TS of the protolysis Nb(NH2)Cl4(g) + NH3(g) → Nb(NH2)2Cl3(g) + HCl(g), singlet path; ωB97X-D3(BJ); r_Nb–Cl (breaking bond): 3.23 Å; order of the breaking niobium-chlorine bond from Mayer analysis: 0.24; r_H–N (breaking bond): 1.69 Å; order of the breaking hydrogen-nitrogen bond from Mayer analysis: 0.11; forming Nb–N bond length: 2.05 Å; Mayer's bond order for the nascent niobium-nitrogen bond: 0.91